crystal	space group	method	result
NdV4FeTl7	Imm2	PBE	cell length a 5.680 angstrom; unit cell dimension b 9.774 angstrom; lattice constant c 10.10 angstrom
TiPd6Ge3Si3	P-6m2	r²SCAN	magnetization M 0.09 μB per atom